DFT results

crystal  symmetry  case  theory  remark  electron band mass [m_e]
MgZnHF3  Cmcm  -  PBE  -  0.93
MgCd4STe4  Cm  -  LDA  -  0.08
HfZr2Se6  R-3  -  PBE  -  0.46
indium monosulfide (InS)  P6_3/mmc  atomically thin sheet, 1 monolayer  rev-vdW-DF2  -  0.24
Y2Sc2AlInN6  P2/m  -  LDA  -  0.34
Y3In2AlGa2N8  Cm  -  PBE  -  0.19
TiGe3N4O2  P1  -  AM05  doubtful  3.71
ScGaAl2O6  R3  -  r2SCAN  -  0.50
Hf3S5Se  Cm  -  vdW-DF-cx  doubtful  0.52
BiSbTe3  R3m  -  r²SCAN+rVV10  -  0.12
Tl4O3  P21/m  sheet, 2 layers  LDA  -  0.32
In3GaAlP4As  Cm  -  r2SCAN  -  0.10